Simulation summary

[MACE-MPA-0 (machine-learned potential)] Be-W compound Be12W (I4/mmm), neutral H interstitial, 52-atom cell, W-rich: E_form = 0.72 eV
[DFT-PBEsol] magnesium lanthanum nickel silicide (MgLaNi2Si2) (P-3m1), neutral La vacancy defect, 24-atom cell, from the pure elements: E_form = 4.44 eV
[DFT-r2SCAN] Ga7AlAs2Sb6 (Pm), neutral Sb vacancy (site 2 of 6), 32-atom cell, from the pure elements: E_form = 2.88 eV
[DFT-r2SCAN] Ca-In-Bi compound CaIn2Bi (P4/mmm), neutral Ca vacancy defect, 32-atom cell, from the pure elements (remark: doubtful): E_form = 2.05 eV
[DFT-PBEsol] RhCo2 (Fd-3m), neutral Rh-on-Co antisite, 24-atom cell, Co-rich: E_form = 0.60 eV
[r2SCAN+SOC] La-Rh-Au-Zn compound La2RhAu3Zn4 (P-4m2), neutral Rh-on-Au antisite (5-fold site), 30-atom cell, from the pure elements: E_form = 0.18 eV
[DFT (LDA)] Sc5Si2Sb (Fmmm), neutral Si-on-Sb antisite, 32-atom cell, from the pure elements (remark: doubtful: it includes the strain energy of another functional's geometry): E_form = 0.99 eV
[DFT-HSE06] SnGe (P-1), neutral Ge vacancy (site 3 of 3), 24-atom cell, Ge-rich (remark: doubtful: it includes the strain energy of another functional's geometry): E_form = 2.06 eV
[SCAN] palladium telluride (Pd7Te) (Fm-3m), neutral Pd-on-Te antisite, 32-atom cell, Te-rich (remark: doubtful: it includes the strain energy of another functional's geometry): E_form = 1.16 eV
[r2SCAN+D3(BJ)-ATM] Sr3VSi2O8 (P-3m1), neutral Si vacancy defect, 42-atom cell, from the pure elements: E_form = 5.47 eV
[MS-B86bl] strontium hafnium vanadium oxide (SrHfV2O8) (P-3m1), neutral O vacancy defect (1-fold site), 36-atom cell, from the pure elements (remark: doubtful: it includes the strain energy of another functional's geometry): E_form = 4.26 eV
[r2SCAN+rVV10] rhodium nickel indium carbide (Rh2NiInC) (P4/mmm), neutral In vacancy defect, 30-atom cell, from the pure elements: E_form = 1.93 eV
[PET-OMat-S (machine-learned potential)] Sc6Te3SeS2 (C2/m), neutral Sc-on-Te antisite (site 2 of 2), 36-atom cell, from the pure elements: E_form = 4.28 eV
[OFR2] SnSi5 (Cmc21), neutral Sn interstitial, 36-atom cell, Sn-rich (remark: doubtful: it includes the strain energy of another functional's geometry): E_form = 1.34 eV
[MACE-MPA-0 (machine-learned potential)] Hf-Pd-Sn compound HfPd9Sn2 (P4/mmm), neutral Pd vacancy defect (site 1 of 4), 24-atom cell, from the pure elements: E_form = 2.37 eV
[DFT-PBEsol] GaAlNAs (Cm), neutral Al-on-As antisite (next to 1 Al and 3 Ga), 36-atom cell, from the pure elements: E_form = 1.51 eV